Simulation summary

formula  space group  theory  remark  net spin moment [Bohr magnetons per atom]
BaN  No. 12  HSE06  -  0.17
Sr2TiTaO6  No. 87  r2SCAN  -  0.00
LiSc2F7  P4/mbm  r2SCAN  -  0.00
hexagonal Y2O2S  P-3m1  HSE06  -  0.00
Cs2Nb3Sn5Br  P-3m1  r2SCAN  the magnetic order is undecided  0.04
Pt2GaAl2  No. 164  rev-vdW-DF2  -  0.00
inverse perovskite Nd3InN  -  r²SCAN+rVV10  4f moments left out  0.00
WTeO5  Pmm2  r2SCAN  -  0.00